First-principles data

amorphous In-Ga-Zn oxide (In:Ga:Zn = 1:2:1), metal with the most spin at an O vacancy holding one H (charge 0; with one electron trapped on metals)
functional: LAK on r2SCAN geometries
remark: not checked against measurements; a learned potential made the glass; the isotropic part lacks core polarization; such forms are almost never the stable ones; some sites may ionize in a larger cell
isotropic ¹¹⁵In hyperfine coupling (mean over 8 sites where that is In): 4936 MHz
lowest ¹¹⁵In Fermi contact hyperfine coupling over 8 sites where the metal in question is In: 2115 MHz
isotropic ¹¹⁵In HFCC (maximum over 8 sites with In as that atom): 8607 MHz
scatter (1σ) of the isotropic ¹¹⁵In hyperfine coupling (over 8 sites where that is In): 2718 MHz
isotropic ⁶⁹Ga hyperfine coupling (mean over 5 sites where that is Ga): 1615 MHz
isotropic ⁶⁹Ga hyperfine coupling (lowest of 5 sites where that is Ga): 1129 MHz

InGaZnO4 with an amorphous structure, In atom (neighbours O at 2.11, 2.11, 2.14, 2.17 and 2.20 Å; nearest metal Ga at 3.07 Å; 4.45 Å from the defect) at an O vacancy (charge +1; the missing O was bonded to 1 In, 1 Ga and 1 Zn; nearest metals Zn at 1.9 Å, Ga at 2.0 Å, In at 2.6 Å, Ga at 2.6 Å and In at 2.9 Å)
functional: LAK on r2SCAN geometries
remark: not checked against measurements; a learned potential made the glass; it may ionize in a larger cell; the isotropic part lacks core polarization; this form is never the stable one in HSE06
¹¹⁵In Fermi contact hyperfine coupling: 94.0 MHz
principal hyperfine parameter Aii of ¹¹⁵In (smallest in magnitude): 91.0 MHz
¹¹⁵In HFCC (intermediate-magnitude principal component): 91.0 MHz
largest-magnitude principal value of the ¹¹⁵In hyperfine tensor: 99.0 MHz

amorphous In-Ga-Zn oxide (In:Ga:Zn = 1:3:2), In atom (neighbours O at 2.07, 2.07, 2.12, 2.18 and 2.21 Å; nearest metal Zn at 3.03 Å; 4.06 Å from the defect) at an O vacancy (charge +1; the missing O was bonded to 2 In, 1 Ga and 1 Zn; nearest metals In at 1.7 Å, Ga at 1.8 Å, Zn at 2.6 Å, In at 2.6 Å and Ga at 3.7 Å)
functional: LAK on r2SCAN geometries
remark: not checked against measurements; a learned potential made the glass; the isotropic part lacks core polarization; this form is never the stable one in HSE06
¹¹⁵In Fermi contact hyperfine coupling: -29.7 MHz
principal hyperfine parameter Aii of ¹¹⁵In (smallest in magnitude): -29.2 MHz
¹¹⁵In HFCC (intermediate-magnitude principal component): -29.7 MHz
largest-magnitude principal value of the ¹¹⁵In hyperfine tensor: -30.1 MHz